First-principles data

When C₂H₁₂F₆N₂Si [C2/c] is calculated with HSE06+D3(BJ), the average volume per atom is 9.3 Å³/atom.

We ran DFT (PBEsol) on B₃NP₂ [P3m1] (remark: without LO-TO splitting) and found that its highest-frequency Γ mode without LO–TO splitting is 979 cm^-1.

When C₂H₆N₄Se₂ [P2₁/c] is calculated with DFT-LDA, the electron band mass is 3.75 m0.

When SiGe [Pmma] is calculated with r2SCAN meta-GGA, the average volume per atom is 21.3 Å³/atom.

When intermetallic Ta₇Ni [I4/mmm] (at a pressure of 4.5 GPa) is calculated with DFT (PBEsol), the calculated band gap is 0.00 eV.

We ran PET-OMat-S (machine-learned potential) on Ni4Al3 [I4/mmm] and found that its average volume per atom is 12.2 Å³/atom.

When Rb2Ag2HfTe4 [C2/m] (-1% biaxial strain in the (001) plane) is calculated with HSE06 hybrid DFT, the calculated minimum direct energy gap is 0.412 eV.

We ran PET-OMat-S (machine-learned potential) on Cs₂CdClI₃ [Immm] and found that its average volume per atom is 45.8 Å³/atom.

When platinum zirconium tin selenide (PtZrSnSe₆) [P312] is calculated with r2SCAN+rVV10, the D_calc is 6.348 g/cm³, the mean nearest-neighbour (NN) spacing is 2.577 Å, the lattice parameter a is 6.489 Å, the lattice constant c is 6.305 Å and the ⟨d⟩ from the Pt site to its 6 NNs is 2.539 Å.

We ran r2SCAN meta-GGA on MgScTi4Ni6 [I4/mmm] and found that its average volume per atom is 14.0 Å³/atom.

We ran HSE06 hybrid DFT on Bi2Si3O9 [P63/m] (-1.2% uniaxial strain along [1-100]) and found that its calculated band gap is 5.01 eV.

We ran PET-OMAD-S (machine-learned potential) on Zr3TiAs4 [P3m1] and found that its average volume per atom is 19.1 Å³/atom.

We ran PET-OMat-S (machine-learned potential) on intermetallic Cu₉AuSn₂ [P4/mmm] (in the Pd₉AuSn₂ lattice) and found that its bulk modulus is 43 GPa.

When Sr2FeCuP2 [P-6m2] is calculated with WC (remark: not the ground state), the electronic DOS in a window of about ±0.2 eV centered on the Fermi energy is 0.709 states/eV per atom, the spin polarization near EF is -75.92 % and the maximum atom-resolved spin moment is 2.363 Bohr magnetons.

We ran DFT (PBEsol) on zirconium nickel silicide (ZrNi₂Si₂) [I4/mmm] ((001) plane strained biaxially by +2%, remaining dimensions unchanged) and found that its electronic DOS in a window of about ±0.2 eV centered on the Fermi energy is 0.573 states/eV per atom, its strain energy per atom is 12.34 meV atom⁻¹ and its mean in-plane stress σ∥ (positive = tensile) is 7.110 GPa.

When yttrium hafnium nitride (YHf₂N₃) [I4/mmm] is calculated with LAK, the calculated band gap is 0.00 eV.

When Gd₂HfN₂S₂ [I4/mmm] is calculated with DFT (PBEsol), the average volume per atom is 17.1 Å³/atom.

When strontium tin sulfide (SrSnS₃) [Cmcm] is calculated with HSE06 hybrid DFT, the calculated band gap is 1.15 eV.

When indium aluminum telluride (InAl₃Te₄) [P6₃mc] is calculated with MACE-MPA-0+D3(BJ) (machine-learned potential), the bulk modulus is 23 GPa.

When lanthanum rhodium iron arsenide (La₂Rh₄FeAs₃) [P4̄m2] is calculated with r2SCAN meta-GGA, the lattice parameter a is 4.224 Å, the lattice constant c is 10.23 Å, the D_calc is 8.826 g/cm³ and the mean nearest-neighbour (NN) spacing is 2.621 Å.

We ran RPA@r2SCAN on bismuth phosphide (BiP) [P2₁/m] (at a pressure of 0.5 GPa) (remark: doubtful: it includes the strain energy of another functional's geometry) and found that its ΔH relative to C2/m is 7.04 meV atom⁻¹.

We ran rev-vdW-DF2 on HfNbVTe6 [P3m1] and found that its D_calc is 7.461 g/cm³, its mean nearest-neighbour (NN) spacing is 2.798 Å, its lattice parameter a is 3.759 Å, its lattice constant c is 19.79 Å and its ⟨d⟩ from the Nb site to its 6 NNs is 2.819 Å.

When Ga₃Al₃N₄P₂ [P3m1] (-4.5% axial strain along [112̄0] at fixed cross-section) is calculated with PET-OMat-S (machine-learned potential), the strain energy per atom is 19.66 meV atom⁻¹ and the σ_uniaxial (tensile > 0) is -10.19 GPa.

When Ca₃MgZn₂N₂As₂ [Pm] is calculated with DFT (PBEsol), the lowest photon energy hν with α ≥ 10 μm⁻¹ is 2.019 eV, the reflectance at 589 nm is 38.27 %, the refractive index n (λ = 589 nm) is 4.150, the 589 nm extinction coefficient is 0.606, the refractive index n (λ = 193 nm) is 1.473 and the 193 nm extinction coefficient is 1.905.

We ran DFT (PBEsol) on Sc3CuZn2CdSi2 [Amm2] and found that its electronic DOS in a window of about ±0.2 eV centered on the Fermi energy is 0.304 states/eV per atom.

We ran r2SCAN meta-GGA on Y3NiZn2Al3 [P-62m] (-2% uniaxial strain along [0001]) and found that its electronic DOS in a window of about ±0.2 eV centered on the Fermi energy is 0.562 states/eV per atom, its strain energy per atom is 1.184 meV atom⁻¹ and its σ_uniaxial (tensile > 0) is -0.855 GPa.

When magnesium scandium oxide (MgSc₃O) [Cmmm] is calculated with SevenNet-0 (machine-learned potential), the shear modulus (VRH average) is 30.45 GPa, the E_VRH is 80.58 GPa, the ΔE (vs. Pm3̄m phase) is 65.81 meV atom⁻¹, the Poisson's ratio from the Hill-averaged bulk and shear moduli is 0.323, the polycrystalline longitudinal sound velocity is 5.925 km/s and the polycrystalline transverse sound velocity is 3.028 km/s.

We ran DFT (PBEsol) on Lu₂Si₂Se₇ [C2/m] and found that its orientationally averaged effective hole mass (harmonic average) is 0.389 m0.

We ran DFT-LDA on InAl₄AsPSb₃ [P1] (P1 site ordering, fraction of unlike pairs = 80%) (remark: doubtful: it includes the strain energy of another functional's geometry) and found that its energy per atom referenced to the Cm atomic arrangement is -0.659 meV atom⁻¹.

We ran HSE06 hybrid DFT on indium telluride (In₂Te₅) [C2/m] (remark: doubtful: it includes the strain energy of another functional's geometry) and found that its enthalpy of formation is -0.07 eV atom⁻¹. As measured, In2Te5 (phase not stated) has a formation enthalpy of -175.3 kJ/mol (298.15 K).

We ran DFT (PBEsol) on RbCdSbCl6 [P312] (-1.2% biaxial strain in the (0001) plane) and found that its calculated minimum direct energy gap is 3.458 eV.

When HfO [P-62m] (-3% uniaxial strain along [11-20]) is calculated with MACE-MPA-0 (machine-learned potential), the strain energy per atom is 2.810 meV atom⁻¹ and the σ_uniaxial (tensile > 0) is -2.309 GPa.